Calculated properties

Calculations on a nitrogen-on-boron antisite in cubic BN (charge 0, atom: N with 3 B at 1.46 Å, 2.3 Å from the defect) with r²SCAN yield a ground-state Bader charge of N of -2.19 e and a Bader charge difference Δq of N (defective minus pristine crystal) of 0.00 e. Calculations on the gas-phase reaction [Cd(NH2)2]2 → 2 Cd(NH2)2 with a collision-limit estimate on PBE0-D3(BJ) (remark: not checked against measurements) yield a log10 k∞ (s⁻¹), upper bound, 200 °C of 5.7, a log10 k∞ (s⁻¹), upper bound, 300 °C of 8.0 and a log10 k∞ (s⁻¹), upper bound, 400 °C of 9.6. Calculations on an O atom (bonded to 1 In, 1 Ga and 2 Zn; to 1 In, 1 Ga and 1 Zn without the defect; 3.38 Å from the defect) at interstitial H (charge -1; as H on metal; nearest metals Zn at 1.7 Å, In at 1.9 Å, Zn at 2.8 Å, Zn at 2.9 Å and Zn at 3.2 Å) in amorphous In-Ga-Zn oxide (In:Ga:Zn = 1:3:6) with r²SCAN (remark: such values missed their lab check; a learned potential made the glass; usually not the lowest form at this charge; the sign means little, as η is near 1) yield a nuclear quadrupole coupling constant C_Q of ¹⁷O of -2.04 MHz and an asymmetry ηQ of the quadrupole coupling tensor of 0.96. Calculations on ScPd2Ga (Fm-3m) (r2SCAN lattice parameters and atomic positions) with HSE06 + Boltzmann transport with a constant mean free path (remark: the same calculation in r2SCAN missed its lab check; the lattice has imaginary phonons at 295 K in one or more functionals) yield a normal Hall coefficient at 295 K (low field, negative for n-type conduction) of 0.967 ×10⁻¹⁰ m³/C. With r²SCAN+rVV10//rev-vdW-DF2, we obtain for I transfer from Al(CH3CH(CH2)CH3)2I* to the Al/Sc-terminated Al3Sc(111) surface to give Al(CH3CH(CH2)CH3)2* and I* (remark: the same calculation in rev-vdW-DF2 missed its lab check; an adsorbate has partly split) an activation barrier relative to the adsorbed reactant of 0.05 eV. Calculations on SiI3N(CH3)2 adsorbed on Si-terminated TaSi2(10-12) with RPBE//rev-vdW-DF2 (remark: the same calculation in rev-vdW-DF2 missed its lab check) yield an adsorption energy E_ads (negative = bound) of 0.54 eV and an E_f vs. CH4(g), NH3(g), SiH4(g), HI(g) and H2(g) of 0.76 eV. With HISS, we obtain for Br on O's site in alpha-Al2O3 (R-3c) (net spin 0 μB at charge +5 and 1 μB at charge +4) (remark: it has rearranged away from the named sites; one charge is never the lowest (negative U); an unsure charge correction; such barriers missed their lab check, and real ones can be far lower) a hole capture barrier Eb (classical, CCD, initial charge state q = +4) of 0.07 eV and a Marcus-theory energy barrier to hole capture, initial charge +4 of 0.05 eV. Calculations on the elementary step *AlH3(N(CH3)3) → *AlH3 + *N(CH3)3 on the (110) surface of molybdenum with harmonic transition-state theory on optB88-vdW//rev-vdW-DF2 (remark: the same calculation in rev-vdW-DF2 missed its lab check on barriers; the barrier may be too low, as DFT didn't follow the whole path; it probably has a faster way to split) yield a log₁₀ of the forward rate constant kf (s⁻¹) at 200 °C of -0.9, a log₁₀ of the forward rate constant kf (s⁻¹) at 300 °C of 1.5, a log₁₀ of the forward rate constant kf (s⁻¹) at 400 °C of 3.2, a log10(k_rev/s⁻¹) at 300 °C, per site at unit coverages of 5.2 and a log₁₀ of the surface reaction probability per collision from the gas phase at 300 °C of 0.0.